Computed values

Calculations on randomly placed Si atoms on Pd sites in palladium monosilicide (Pnma) (concentration 12% on the palladium sublattice, 6.2 per 100 sites overall, frozen ions, orientationally averaged) with PBEsol + Kubo-Greenwood (remark: not checked against measurements; a cell changed shape, which a film might not allow) yield a residual electrical resistivity of 106 μΩ cm and a specific residual resistivity of the defects ρ_0/c of 17 μΩ cm per % of sites. With PBEsol + Kubo-Greenwood, we obtain for randomly placed Si atoms on Ru sites in ruthenium (P63/mmc) (defect-to-lattice-site ratio 3.1:100, frozen ions, orientationally averaged) (remark: not checked against measurements) a residual electrical resistivity of 23.0 μΩ cm and a specific residual resistivity of the defects ρ_0/c of 7.4 μΩ cm per % of sites. With LDA + Kubo-Greenwood on PBEsol geometries, we obtain for randomly placed Si atoms on W sites in tungsten disilicide (I4/mmm) (concentration 10% on the tungsten sublattice, 3.2 per 100 sites overall, frozen ions, orientationally averaged) (remark: not checked against measurements; the host has few or slow carriers, so it may be off severalfold) a residual electrical resistivity of 268 μΩ cm and a specific residual resistivity of the defects ρ_0/c of 84 μΩ cm per % of sites. With r2SCAN + Kubo-Greenwood on PBEsol geometries, we obtain for randomly placed interstitial N atoms in NiSi2 (Fm-3m) (12.1 per 100 lattice sites, atoms at rest, averaged over directions) (remark: not checked against measurements; not fully relaxed) a residual electrical resistivity of 242 μΩ cm and a specific residual resistivity of the defects ρ_0/c of 20 μΩ cm per % of sites.